[Sn(SO$_4$)(H$_2$O)$_3$] in water (seesaw, singlet, ligand bound by 1 sulfuryl O; ligand, in any protonation state: sulfate) was studied in B3LYP-D4/C-PCM with 12 explicit outer waters, where its mean bond length from Sn to the ligand's sulfuryl O equals 2.220 Å, its Sn–water bond distance (avg.) equals 2.404 Å, its number of solute–outer water hydrogen bonds with the solute as donor equals 3 and its number of hydrogen bonds accepted from outer-sphere water molecules equals 5.